DFT results

crystal  case  functional  remark  ¹⁷O QCC (C_Q) [MHz]
InGaZnO4 (amorphous, low density, 4.75 g/cm³)  O atom (bonded to 1 In and 2 Zn; 3.35 Å from the defect) at interstitial H (charge +1; as a hydroxyl; nearest metals Ga at 2.4 Å, Zn at 2.5 Å, Zn at 2.7 Å, Zn at 2.7 Å and Zn at 3.2 Å)  LAK on r2SCAN geometries  such values missed their lab check; a learned potential made the glass  4.35